Computed values

ordered In<sub>0.25</sub>Ga<sub>0.25</sub>Al<sub>0.5</sub>Sb (R3m) / DFT-PBEsol / E<sub>form</sub>: -0.1 eV atom⁻¹
Ga<sub>3</sub>Al<sub>3</sub>P<sub>4</sub>Sb<sub>2</sub> (Pmm2), point defect Sn<sub>Sb</sub> (next to 4 Ga), 1 of 4 replaced / DFT-PBEsol / unit cell dimension a: 3.915 Å / b-axis lattice constant: 12.09 Å / c-axis length: 5.767 Å / ⟨d<sub>NN</sub>⟩ (dopant site, 4-fold coordination): 2.599 Å / ΔV<sub>atom</sub>/V<sub>atom</sub>: -0.271 %
B1 cadmium monoxide(001) surface, 4.7-Å-thick slab / DFT-PBE / electron affinity χ: 4.9 eV
ordered Hf<sub>0.5</sub>Zr<sub>0.5</sub>S<sub>2</sub>, sheet / DFT-PBE / valence band maximum below the vacuum level: 6.3 eV